crystal, system, method, remark, Arrhenius activation energy of molecular desorption (250 °C) [eV], log10 of the rate constant of molecular desorption in s⁻¹ (150 °C), log10 of the rate constant of molecular desorption in s⁻¹ (250 °C), log10 of the rate constant of molecular desorption in s⁻¹ (350 °C), log10 of the rate constant of molecular desorption in s⁻¹ (450 °C)
a-SiO2 (4.1 OH/nm²), "1,2,4-triazole adsorbed, slab cell with a surface area of 1.45 nm²", transition-state theory on ωB97M-V//r²SCAN+rVV10, not checked against measurements; one patch of a glass that a learned potential made; the slab has a lower form, 1.16, 3.5, 6.2, 8.0, 9.2